Task: estimate the MACE-MPA-0+D3(BJ) (machine-learned potential) result for La8Se11S (Pm).
Answer: shear sound speed (polycrystalline) 2.270 km s⁻¹ and Debye temperature from elastic wave velocities 251.1 K